Simulation summary

formula & symmetry & system & theory & remark & result \\
\hline
Pb$_3$HgSe$_2$Te$_2$ & Cmmm, No. 65 & ε$_{biax}$ = +2.4% in the (010) plane & GFN1-xTB (tight binding) & - & volume 28.8 Å³/atom \\
SnZrSSe$_3$ & - & 2D form, uniaxially strained in-plane by +1%, normal to a shortest lattice vector & LDA & - & energy relative to the unstrained cell 0.613 meV/atom; uniaxial stress, positive in tension 0.528 N/m \\
Ni$_2$CoFe & I4/mmm, No. 139 & ε$_{biax}$ = -1.2% in the (001) plane & PBEsol & - & density of states within about 0.2 eV of the Fermi level 0.622 states/eV per atom; mean Fermi velocity 3.630 10⁵ m/s; spin polarisation near the Fermi level -50.20 %; largest spin moment on one atom 2.672 μB; energy relative to the unstrained cell 3.787 meV/atom; mean in-plane stress, positive in tension -4.643 GPa \\
AgLa$_2$As$_2$O & C2/m, No. 12 & +1.6% [001] uniaxial strain & B3PW91 & - & calculated band gap 0.83 eV \\
AlSeCl & Pmmn, No. 59 & under an applied pressure of 1 GPa & HSE06+D3 & - & volume 21.1 Å³/atom \\
Cu$_2$YO$_4$ & I4$_1$/a, No. 88 & ε$_{biax}$ = -1.5% in the (001) plane & PBEsol & - & net magnetic moment 0.12 μB/atom \\
Be$_2$SrCs$_2$F$_8$ & R-3m, No. 166 & - & SevenNet-0+D3(BJ) (machine-learned potential) & - & volume 16.1 Å³/atom \\
Ag$_2$Co$_2$Ca$_3$SrN$_2$ & Fmmm, No. 69 & - & HSE06 & - & lowest optical phonon at the zone centre (negative if imaginary) 26.85 cm⁻¹ \\
Mg2Sc2Mn & I4/mmm & - & PET-OMat-S (machine-learned potential) & - & formation energy -0.04 eV/atom \\
Sb$_3$Te$_4$ & R-3m, No. 166 & cell parameters taken from Sb$_3$Se$_4$ & r²SCAN+D3(BJ) & - & mean distance to the nearest neighbour 2.943 Å; mean distance from the Te site to its first shell of neighbours 2.971 Å \\
CdNaI$_3$ & R-3, No. 148 & - & GLLB-SC & doubtful & hole mass (harmonic mean over directions) 1.089 m_e \\
NiPd$_2$ & I4/mmm, No. 139 & AFM, alternating (110) planes & HSE06 & doubtful: the run may have ended in a false, metastable or unconverged electronic or spin state & net magnetic moment 0.00 μB/atom \\